Q: What does rev-vdW-DF2 give for ZrAuAl in #187?
A: The volume is 18.5 Å³/atom.

Task: estimate the DFT-PBEsol result for BaAl4 in I4/mmm.
Answer: bulk modulus 56 GPa